an O vacancy in the near-interface region of SiO2 on strained Si0.75Ge0.25(110) (matched to Si) (interface 1, depth 0.3 Å into a-SiO2, 2 silicon neighbors) was studied in DFT (r2SCAN) (remark: one site in one model; shallow levels aren't counted), where its thermodynamically stable charge state for all Fermi levels in the Si0.75Ge0.25 gap equals 0.00 e.